First-principles data

| Formula | Symmetry | Method | Result |
|---|---|---|---|
| K2ZnGeTe4 | I-42m | r²SCAN+rVV10 | avg. Bader charge (K) 0.79 e; avg. Bader charge (Zn) 0.60 e; avg. Bader charge (Ge) 0.47 e; avg. Bader charge (Te) -0.66 e |
| NaVSe2F2 | P21, no. 4 | r2SCAN | avg. Bader charge (Na) 0.90 e; avg. Bader charge (V) 1.79 e; avg. Bader charge (Se) -0.60 e; avg. Bader charge (F) -0.74 e |
| Mg2Pt4Ga3 | Cmce, no. 64 | r2SCAN | avg. Bader charge (Mg) 1.64 e; avg. Bader charge (Pt) -1.31 e; avg. Bader charge (Ga) 0.65 e |
| CaMg2Ga6 | Immm, no. 71 | r2SCAN | avg. Bader charge (Ca) 1.41 e; avg. Bader charge (Mg) 1.58 e; avg. Bader charge (Ga) -0.76 e |
| C11H13NO3S | P-1, no. 2 | r²SCAN+rVV10 | avg. Bader charge (C) 0.33 e; avg. Bader charge (H) 0.09 e; avg. Bader charge (O) -1.18 e; avg. Bader charge (N) -1.30 e; avg. Bader charge (S) 0.05 e |
| YTiNi2 | P4/mmm, no. 123 | r2SCAN | avg. Bader charge (Y) 1.41 e; avg. Bader charge (Ti) 1.36 e; avg. Bader charge (Ni) -1.39 e |
| Mg2CoIr5B2 | P4/mbm, no. 127 | r2SCAN | avg. Bader charge (Mg) 1.66 e; avg. Bader charge (Co) 0.49 e; avg. Bader charge (Ir) -0.83 e; avg. Bader charge (B) 0.16 e |
| Fr2PbTe2 | Ibam | r²SCAN+rVV10 | avg. Bader charge (Fr) 0.76 e; avg. Bader charge (Pb) 0.59 e; avg. Bader charge (Te) -1.06 e |
| ZrSe2S | P21/m, no. 11 | r²SCAN+rVV10 | avg. Bader charge (Zr) 2.05 e; avg. Bader charge (Se) -0.45 e; avg. Bader charge (S) -1.15 e |
| AuGeSi | Pmm2, no. 25 | r2SCAN | avg. Bader charge (Au) -0.55 e; avg. Bader charge (Ge) 0.08 e; avg. Bader charge (Si) 0.47 e |
| ZrCuSi | P4/nmm, no. 129 | r2SCAN | avg. Bader charge (Zr) 1.40 e; avg. Bader charge (Cu) -0.30 e; avg. Bader charge (Si) -1.10 e |
| ErPtGe | Pnma, no. 62 | r2SCAN | avg. Bader charge (Er) 1.71 e; avg. Bader charge (Pt) -1.52 e; avg. Bader charge (Ge) -0.19 e |
| Mn3Pd2Au | P4/mmm, no. 123 | r2SCAN | avg. Bader charge (Mn) 0.81 e; avg. Bader charge (Pd) -0.80 e; avg. Bader charge (Au) -0.82 e |
| MgIr2Ge | Fm-3m, no. 225 | r2SCAN | avg. Bader charge (Mg) 1.63 e; avg. Bader charge (Ir) -1.12 e; avg. Bader charge (Ge) 0.60 e |
| SrPd2 | P63/mmc, no. 194 | r2SCAN | avg. Bader charge (Sr) 1.33 e; avg. Bader charge (Pd) -0.66 e |
| MgFeRh | P4/nmm, no. 129 | r2SCAN | avg. Bader charge (Mg) 1.41 e; avg. Bader charge (Fe) 0.39 e; avg. Bader charge (Rh) -1.80 e |